First-principles data

When an O atom (bonded to 2 In and 1 Ga; 2.77 Å from the defect) at an O vacancy (charge +2; the missing O was bonded to 1 In and 2 Ga; nearest metals In at 2.1 Å, Ga at 2.6 Å, Ga at 2.6 Å, In at 3.3 Å and Zn at 3.4 Å) in amorphous InGaZnO4 of low density (5.53 g/cm³) is calculated with r2SCAN meta-GGA (remark: such values missed their lab check; a learned potential made the glass), the quadrupole coupling C_Q of ¹⁷O is 5.71 MHz and the field-gradient asymmetry η is 0.43.